Calculated properties

Formula	Symmetry	Functional	CBM effective mass [m0]
monoclinic ZnCuSi2O6	#15	DFT (r2SCAN)	15.00